Computed values

Within PBE, Co$_4$CdB$_4$Pb (Cmmm) is found to have a formation energy of 0.0 eV/atom. Ni$_8$TmP$_5$ (Pmmn) was studied in PBE, where its formation energy equals -0.6 eV/atom. Sn$_5$Ge$_3$O$_8$ (Imm2) ((001) biaxial strain, ε$_∥$ = +2.25%, ε$_⊥$ = 0) was studied in HSE06@PBE, where its theoretical smallest direct gap equals 1.538 eV. Ta2NbC3 (Immm) was studied in PBE, where its lattice constant a equals 3.168 Å, its lattice constant b equals 4.480 Å, its lattice constant c equals 9.506 Å, its density equals 12.08 g/cm³, its mean distance to the nearest neighbour equals 2.234 Å and its shortest distance from Ta to its first shell of neighbours equals 2.231 Å. ZrHfC$_2$ (P4/mmm) (under uniaxial strain of -1.2% in the [001] direction) was studied in PBEsol, where its volume equals 12 Å³/atom. Within MACE-MPA-0 (machine-learned potential), FeCdO$_2$ (P4/mmm) (at 1.5 gigapascals) is found to have a volume of 13 Å³/atom. LuScO3 (I4/mcm) was studied in MACE-MPA-0 (machine-learned potential) (remark: without LO-TO splitting), where its highest zone-center phonon equals 830 cm-1. Within PET-OMat-S (machine-learned potential), GaIn$_6$PAs$_6$ (R3m) is found to have a bulk modulus of 50 GPa. Within PBEsol, RuMn3Se8 (R-3) (remark: doubtful) is found to have a formation energy of -0.4 eV/atom. Within GW (G₀W₀@PBEsol), AlBN$_2$ (P3m1) ((0001) in-plane biaxial strain of -0.8%) is found to have a theoretical smallest direct gap of 6.697 eV. Within HSE06, InScYN$_3$ (Imm2) is found to have a theoretical band gap of 2.3 eV. tetragonal CsScF₄ (cesium scandium fluoride) (I-4m2, #119) was studied in LDA (remark: without LO-TO splitting), where its highest zone-center phonon equals 604 cm-1. Within r2SCAN+rVV10, HgBe$_3$O$_4$ (I-42m) is found to have a lowest optical phonon at the zone centre (negative if imaginary) of 149.4 cm⁻¹. Cr$_2$YLaO$_6$ (R3) was studied in PBE, where its lattice constant a equals 5.503 Å, its lattice constant c equals 13.27 Å, its density equals 6.124 g/cm³, its mean distance to the nearest neighbour equals 2.048 Å, its shortest distance from Cr to its first shell of neighbours equals 1.976 Å and its longest distance from Cr to its first shell of neighbours equals 2.003 Å. Fe$_4$HfCa (P-6m2) (ferromagnetic) was studied in PBEsol, where its volume equals 14 Å³/atom. Within PBE, W$_2$ZnCdO$_8$ (P2) ((100) in-plane biaxial strain of +1.6%) (remark: doubtful) is found to have a hole mass (harmonic mean over directions) of 1.703 m_e.